Simulation summary

| Crystal | Space group | System | Theory | Result |
|---|---|---|---|---|
| NbMo | Cmmm, No. 65 | biaxially strained by -1.5% in the (100) plane | r2SCAN | longest distance from Mo to its first shell of neighbours 2.789 Å; strain normal to the (100) plane 1.161 % |
| WMoO₆ | Pm, No. 6 | -1.2% strain applied along the [010] axis | rVV10 | longest distance from Mo to its first shell of neighbours 2.148 Å; mean transverse strain 0.619 % |